Computed values

With DFT-PBEsol, we obtain for Ge substituting for Al (5-fold site) in SrAl4 in I4/mmm (12.5% Ge) an a-axis length of 4.443 Å, a unit-cell parameter c of 10.99 Å, a doped-site bond distance d_avg, averaged over the 5 nearest neighbours of 2.646 Å and a ΔV_atom/V_atom of -0.758 %.
Calculations on Ag incorporated on the Pb sublattice (Ag_Pb) in CaBi2Pb in No. 123 (25% Ag doping) with DFT (r2SCAN) yield an a-axis length of 5.108 Å, a unit-cell parameter c of 4.556 Å, a doped-site bond distance d_avg, averaged over the 12 nearest neighbours of 3.432 Å and a ΔV_atom/V_atom of -3.199 %.
Calculations on Hg incorporated on the Al sublattice (Hg_Al) in GaAlNAs in No. 160 (site fraction 1/7) with DFT-PBEsol yield an a-axis length of 3.528 Å, a unit-cell parameter c of 18.23 Å, a doped-site bond distance d_avg, averaged over the 3 nearest neighbours of 2.509 Å and a ΔV_atom/V_atom of 2.283 %.
With DFT-PBE, we obtain for ordered PbS0.5Se0.25Te0.25 in No. 10 an a-axis length of 7.601 Å, a b of 4.386 Å and a unit-cell parameter c of 7.602 Å.